| Crystal | Space group | Functional | Remark | Mixing enthalpy with respect to I41/a HfGeO₄ and I41/a ZrGeO₄ [meV/atom] |
|---|---|---|---|---|
| tetragonal HfZrGe₂O₈ | I4̄, tetragonal | LDA | doubtful: it includes the strain energy of another functional's geometry | 0.082 |